Computed values

- SnTa2O6 in C2/c, wavelength: 532: HSE06 hybrid DFT refractive index at 532 nm on HSE06's bands 2.34, birefringence at 532 nm on HSE06's bands 0.169